Calculations on S on O's site next to a vacancy of O in monoclinic HfO2 (P21/c) (charge +1, spin 1/2, on the O site with 3 Hf at a mean 2.08 Å and the O site with 3 Hf at a mean 2.08 Å, about C1 symmetry, nucleus: Hf with 5 O at 2.07 to 2.16 Å and 1 S at 2.37 Å, 3.56 Å from the atom with the most spin) with PBEsol on HSE06 geometries (remark: hardly checked against measurements for such a metal; the orbital term is left out, and may be large; the isotropic part lacks core polarization) yield a ¹⁷⁷Hf isotropic hyperfine parameter a_iso of 13.4 MHz and a ¹⁷⁷Hf anisotropic hyperfine parameter b (A∥ = a + 2b) of 5.28 MHz.